[r2SCAN] ε-VO(PO4) (Cc): nearest neighbours (P–O) = 1.52 Å, nearest neighbours (V–O) = 1.57 Å
[r2SCAN] pyrochlore Lu2Sn2O7: mean Bader basin volume (Lu) = 12.1 Å³, mean Bader basin volume (Sn) = 9.9 Å³, mean Bader basin volume (O) = 13.2 Å³
[r2SCAN] Y2CoAuAl4 (Amm2, No. 38): volume = 19 Å³ per atom
[r2SCAN shifted to the HSE06 gap] AgTeO4 (Cccm, No. 66): refractive index at long wavelengths = 2.63, electronic permittivity = 6.92, refractive index at 589 nm = 2.06, birefringence at long wavelengths = 0.961, birefringence at 589 nm = 0.615, onset of direct absorption at 1 per μm = 1.75 eV